First-principles data

LAK on r2SCAN geometries run on low-density a-InGaZnO4 (ρ = 5.24 g/cm³), O atom (bonded to 3 In at 2.05 to 2.16 Å), melt-quench model no. 3, without defects (remark: such values missed their lab check; a learned potential made the glass) finished: electric quadrupole coupling constant C_Q of the O-17 nucleus = 4.65 MHz